Computed values

RPBE//r2SCAN+rVV10 gives the reaction SiH4(g) → SiH3* + H* (dissociative adsorption) at two top atoms that surface each other across a trough (bare Si and bare Si) on otherwise hydrogen-terminated Si(110) surface (in-plane supercell area 1.25 nm²) (remark: not checked against measurements) an adsorption energy before reaction (negative if bound) of 0.10 eV and a reaction energy (from the separated reactants to the product) of -1.84 eV.
HSE06-D3(BJ)//r2SCAN+rVV10 gives the ligand transfer F* + Ga(CH3)3 → CH3* + GaF(CH3)2, which hands CH3 to a top Si atom (originally bonded to 3 O and 1 F) on α-cristobalite SiO₂(101) with 4.9 × 10¹⁴ F atoms per cm² (1.63 nm² slab cell) (remark: not checked against measurements) an adsorption energy before reaction (negative if bound) of -0.42 eV, a reaction energy (from the separated reactants to the separated products) of -0.01 eV, a reaction energy (from the separated reactants to the adsorbed products, before desorption) of -0.34 eV and a desorption energy of the gaseous product of 0.33 eV.